With r2SCAN+rVV10, we obtain for yellow-phase RbSnI3 in Pnma a centroid of the occupied I 5p PDOS (E_VBM = 0) of -2.03 eV. Calculations on C12H21F2NO3S in P21, No. 4 with r2SCAN+rVV10 yield a Bader volume averaged over C sites of 8.6 Å^3, a Bader volume averaged over H sites of 6.5 Å^3, a Bader volume averaged over O sites of 17.0 Å^3, a Bader volume averaged over N sites of 12.6 Å^3, a Bader volume averaged over S sites of 16.2 Å^3 and a Bader volume averaged over F sites of 14.8 Å^3.